Within r2SCAN, Lu2BiO2 (I4/mmm, tetragonal) is found to have a calculated electronic band gap of 0.00 eV. As measured, it has a band gap of 0 eV (ThCr2Si2 type, a metal, no gap).

BeCd2SSe2 (Imm2, orthorhombic) was studied in PBEsol, where its calculated electronic band gap equals 1.02 eV.